## gaseous As(vinyl)3⁺, doublet, cation of: trivinylarsine
ωB97X-D3(BJ) results
min. As-C distance (centre to ligand): 1.877 Å
maximum centre-to-ligand As–C distance: 1.889 Å
smallest ∠(C–As–C): 112 degrees
largest angle subtended at As by two C atoms: 114 degrees

## gaseous AsMe2Ph
PBE0-D3(BJ) results
r<sub>min</sub>(As–C), centre to ligand: 1.956 Å
longest As–C coordination distance at the As center: 1.963 Å
IAO net atomic charge on the central arsenic atom: 0.55 e
atoms-in-molecules (AIM) charge of the central As atom: 0.92 e